Calculated properties

With GGA-PBEsol, we obtain for CaZn3Bi2N6 (space group P1, triclinic) a V/N of 15 Å^3/atom.

Calculations on YCo4Ga (space group F-43m, cubic) with r²SCAN yield an E_form of -0.1 eV per atom.

With r2SCAN+D3(BJ)-ATM, we obtain for YAgSSe (space group Cmm2, orthorhombic) (+2.25% uniaxial deformation along [010], cell otherwise fixed) (remark: doubtful) a mean electronic dielectric constant ε∞ of 7.457 and an orientationally averaged refractive index in the long-wavelength limit of 2.731.

Calculations on Ni2CuGa (space group P4/mmm) (+4.5% shear strain between [110] and [001]) with GGA-PBEsol (remark: doubtful) yield an avg. Fermi velocity vF of 3.799 10⁵ m/s.

With MACE-MPA-0 (machine-learned potential), we obtain for MgZnO2 (space group I4_1/amd, tetragonal) (same cell size and shape as MgNiO2) a lowest q = 0 optical phonon frequency ν_opt (minus sign if imaginary) of 152.6 cm⁻¹.

Calculations on RbI2 (space group C2/m) with RS-DDH yield a calculated band gap Eg of 3.0 eV.

With HSE, we obtain for SnGe (space group Pmna, orthorhombic) (+2% strain applied along the [010] axis) (remark: doubtful: the k-mesh, or the interpolation on it, may be too coarse) a DOS within ~0.2 eV of EF of 0.034 states/eV per atom.

Calculations on Pd5SnP (space group P4/mmm) with SevenNet-0 (machine-learned potential) yield an E_form of -0.6 eV per atom.

With HSEsol, we obtain for Rb2HfCl2I4 (space group C2/m, monoclinic) (-0.5% strain applied along the [100] axis) a calculated minimum direct band gap of 3.296 eV, a strain energy per atom of 0.064 meV atom⁻¹ and an axial stress under uniaxial loading (tensile positive) of -0.109 GPa.

Calculations on KAlSeTe (space group I2_12_12_1, orthorhombic) (+3.6% strain applied along the [010] axis) with DD-r2SCANH yield a calculated minimum direct band gap of 3.966 eV.

Calculations on Pd2AuCu (space group P4/mmm) with LDA yield a DOS within ~0.2 eV of EF of 0.799 states/eV per atom and an avg. Fermi velocity vF of 4.043 10⁵ m/s.

With rev-vdW-DF2, we obtain for WPt2Ni (space group I4/mmm, tetragonal) (same cell size and shape as TaPt2Ni) a DOS within ~0.2 eV of EF of 0.746 states/eV per atom, an avg. Fermi velocity vF of 3.214 10⁵ m/s and a largest local spin magnetic moment μ_spin of 0.000 μ_B.

With GGA-PBEsol, we obtain for CsVOBr4 (space group C2, monoclinic) a Voigt–Reuss–Hill shear modulus of 4.08 GPa, a Hill-averaged Young's modulus of 10.53 GPa, a frequency of the highest optical mode at Γ in the computed cell of 1046 cm⁻¹, a Poisson's ratio (Voigt–Reuss–Hill average) of 0.290, an aggregate compressional wave velocity VP of 1.853 km s⁻¹ and a vt (polycrystal) of 1.007 km s⁻¹.

With PET-OMat-S+D3(BJ) (machine-learned potential), we obtain for K2TlVSe4 (space group I-42m, tetragonal) an E_form of -0.9 eV per atom.

Calculations on zinc(II) sulfide (space group P6_3mc, hexagonal) (under an applied pressure of 10 GPa) with GGA-PBEsol yield a total (electronic + ionic) dielectric constant of 8. In experiments on ZnS (phase not stated) at ambient pressure, the static permittivity is 8.32 (298 K, component 11, clamped, at 10 kHz).

Calculations on SnHfSi2O8 (space group P2/m, monoclinic) with GGA-PBEsol yield a vt (polycrystal) of 4.482 km s⁻¹ and a ΘD (elastic) of 689.0 K.